DFT results

1. WPd3Cu2 (P4/mmm), Ti substituting for W, 1 in 4: HSE12s N(E) within ~0.4 eV of EF 0.427 states/eV per atom
2. Mn5Si3 (P63/mcm), substitutional cobalt on the manganese site (15-fold site), 1 in 20: PBEsol (remark: doubtful) N(E) within ~0.4 eV of EF 1.128 states/eV per atom, spin polarization near the Fermi level -4.52 %, maximum spin magnetic moment on a single atom 1.323 μB
3. HfTi3Pd2 (P4mm), neutral Pd vacancy (8-fold site), 24-atom cell: rev-vdW-DF2 N(E) within ~0.4 eV of EF 0.864 states/eV per atom
4. Sr4Bi2Sb (I-42d): vdW-DF3-opt1 N(E) within ~0.4 eV of EF 0.759 states/eV per atom
5. Sr2CaCu2 (P4/mbm): SG4 N(E) within ~0.4 eV of EF 0.647 states/eV per atom
6. Ca3MgIn12 (P4/mmm), neutral He interstitial, 32-atom cell: r²SCAN N(E) within ~0.4 eV of EF 0.414 states/eV per atom
7. SrPd3CuB (P6/mmm), neutral boron vacancy, 36-atom cell: HSE12s N(E) within ~0.4 eV of EF 0.227 states/eV per atom
8. La2MnIr3Si4 (P-4m2), neutral silicon vacancy (site 2 of 3), 30-atom cell: HSE06 N(E) within ~0.4 eV of EF 0.468 states/eV per atom, spin polarization near the Fermi level 8.11 %, net spin magnetization integrated over the cell 11.71 μB, maximum spin magnetic moment on a single atom 4.064 μB
9. Ta5VC3 (P3m1): r2SCAN+SOC N(E) within ~0.4 eV of EF 0.284 states/eV per atom
10. Ti2WMoC3 (P1), Nb substituting for Mo, 1 in 4: HSE06 N(E) within ~0.4 eV of EF 0.284 states/eV per atom
11. Na2AgPbCl6 (R3), substitutional calcium on the sodium site (site 1 of 2), 1 in 8: LDA N(E) within ~0.4 eV of EF 0.315 states/eV per atom
12. IrSn2 (Fm-3m), Pt substituting for Ir, 1 in 8: PBEsol N(E) within ~0.4 eV of EF 0.423 states/eV per atom
13. AuAl7 (Fm-3m): r2SCAN+rVV10 (remark: doubtful) N(E) within ~0.4 eV of EF 0.334 states/eV per atom
14. CaAu10Cu2 (P-1): r2SCAN+D4 N(E) within ~0.4 eV of EF 0.263 states/eV per atom
15. Ta3Mo2 (I4/mmm), Pb substituting for Mo, 1 in 10: HSE06 N(E) within ~0.4 eV of EF 0.548 states/eV per atom
16. WPt2Ge3 (Pmc21), neutral germanium self-interstitial, 24-atom cell: HSE06 N(E) within ~0.4 eV of EF 0.240 states/eV per atom